Simulation summary

low-cristobalite SiO2(101) (single-silanol coverage: 4.9 nm⁻²), band of the Si-O stretch of O bonded to Ga and Si (one mode per cell) at the reacting site after the step O-SiMe3* + GaMe3 → O-GaMe2* + SiMe4 (earlier: SiMe3(NMe2) binds at O-H and loses NMe2 as HNMe2), 1.6 nm² cell
functional: r2SCAN+rVV10
remark: such values missed their lab check in r2SCAN+rVV10; the product may have lower forms
harmonic normal-mode frequency: 1026 cm-1
harmonic wavenumber after deuteration (H → D): 1026 cm-1